Calculated properties

| formula | symmetry | method | remark | ΔE_mix vs. I4/mmm Sc2SnO2 and I4/mmm Sc2SiO2 [meV atom⁻¹] |
|---|---|---|---|---|
| Sc4SnSiO4 | Cmmm | r²SCAN | doubtful: the cell and its end members may not have kept one structure | 3.945 |